DFT results

Q: What does Boltzmann equation in the hybrid HSE06 give for trigonal Ag₂SrSe₂ (space group P3̄m1) (temperature: 300)?
A: The average phonon linewidth-to-frequency ratio at room temperature from the Boltzmann transport equation with HSE06 is 10.11 %.